{"compound": "NH₃ adsorbed on Rh(211) precovered with 1.7 hfac per nm²", "system": "1.78 nm² cell, hfac: hexafluoroacetylacetonate", "method": "rev-vdW-DF2", "remark": "the layer has a lower arrangement that the search missed; the search may have missed a lower arrangement of the layer", "shortest interfacial N–Rh bond, adsorbate N to surface Rh [Å]": 2.13, "maximum N-H bond length within the adsorbate [Å]": 1.03}